{"formula": "Mg₈Au₃Sn₂", "sg": "Cmmm", "xc": "MACE-MPA-0 (machine-learned potential)", "remark": "without LO-TO splitting", "highest zone-center phonon frequency [cm-1]": 241}